DFT results

Task: estimate the r²SCAN result for the (1 0 0) surface plane of BaMg2PtAu (space group I4mm) (film thickness 6.6 Å).
Answer: surface energy σ 0.85 J/m²

Task: estimate the BEEF-vdW result for the (1 0 0) surface plane of SrZnO2 (space group Pnma) (film thickness 14.5 Å) (remark: doubtful: it includes the strain energy of another functional's geometry).
Answer: surface energy σ 1.10 J/m²

Q: What does SevenNet-l3i5 (machine-learned potential) give for the (1 0 1) surface plane of NbPt3Al2 (space group P4/mmm) (film thickness 13.7 Å)?
A: The surface energy σ is 1.66 J/m².

Q: What does DFT-LDA give for the (11-20) surface plane of BaAlSnH (space group P3m1) (film thickness 11.4 Å) (remark: doubtful: it includes the strain energy of another functional's geometry)?
A: The surface energy σ is 0.90 J/m².

Task: estimate the HSE result for the (10-10) surface plane of Rb2KRhCl6 (space group P-3m1) (film thickness 12.1 Å).
Answer: surface energy σ 0.08 J/m²

Q: What does MS1 give for the (100) surface of Na2MgSnSe4 (space group I-4) (17.2 Å film) (remark: doubtful: it includes the strain energy of another functional's geometry)?
A: The surface energy σ is 0.35 J/m².

Q: What does HSE give for the (110) surface of Al2Se3 (space group Imm2) (7.3 Å film)?
A: The surface energy σ is 0.41 J/m².

Task: estimate the r²SCAN result for the (11-20) surface of SrHfP2 (space group R3m) (7.6 Å film).
Answer: surface energy σ 0.95 J/m²